First-principles data

Calculations on Pnma GdAlO3(100) on an Ia-3 Lu2O3(110) substrate with r2SCAN+rVV10 yield a work of separation of 1.99 J/m², a shortest distance across of 2.15 Å and an interface dipole of 0.802 eV.

With r2SCAN+rVV10, we obtain for Pnma PdSi(101) on a Cmcm Nb2B3(010) substrate a work of separation of 3.78 J/m², a shortest distance across of 2.18 Å and a contact potential of 0.681 eV.

Calculations on Pm-3m SrMnO3(100) on I4/mmm Ba4As2O(001) with r2SCAN+rVV10 yield a work of separation of 1.93 J/m², a shortest distance across of 2.56 Å and an interface dipole of 2.57 eV.

Calculations on I4/mmm Bi2O2Te(103) on a Cmce Bi2TeO6(111) substrate with r2SCAN+rVV10 yield a work of separation of 1.19 J/m², a shortest distance across of 2.29 Å and an interface dipole of -0.377 eV.

Calculations on Pm-3m LaMg(100) on a Fm-3m TaN(100) substrate with r2SCAN+rVV10 yield a work of separation of 1.94 J/m², a shortest distance across of 2.51 Å and a contact potential of -0.552 eV.

With r2SCAN+rVV10, we obtain for P63/mmc Tl(10-11) on Immm Rb2PtS2(011) (remark: this method failed a lab check: work of separation) a work of separation of 0.542 J/m².

With r2SCAN+rVV10, we obtain for Fd-3m TiW(100) [bcc (100)] on P3121 Te(10-10) (remark: this method failed a lab check: work of separation) a work of separation of 3.21 J/m².

Calculations on R-3m SrCN2(01-12) on a Pnma Sb2Se3(101) substrate with r2SCAN+rVV10 yield a work of separation of 0.371 J/m², a shortest distance across of 2.33 Å and an interface dipole of -1.13 eV.

With r2SCAN+rVV10, we obtain for Fm-3m TiN(100) on a P63/mmc ScTe(10-11) substrate a work of separation of 1.34 J/m², a shortest distance across of 2.18 Å and a contact potential of -0.856 eV.

With r2SCAN+rVV10, we obtain for Fd-3m TiW(100) [bcc (100)] on a Fm-3m LaTe(100) substrate a work of separation of 1.96 J/m², a shortest distance across of 2.92 Å and a contact potential of 0.887 eV.

Calculations on Fm-3m K2PdCl6(111) on a P63/mmc InGaO3(0001) substrate with r2SCAN+rVV10 yield a work of separation of 0.317 J/m², a shortest distance across of 2.74 Å and an interface dipole of -0.297 eV.

With r2SCAN+rVV10, we obtain for C2/m TaSb2(001) on a Pmc21 AlInN2(100) [wurtzite (11-20)] substrate, fit 2 (remark: this method failed a lab check: work of separation) a work of separation of 2.51 J/m².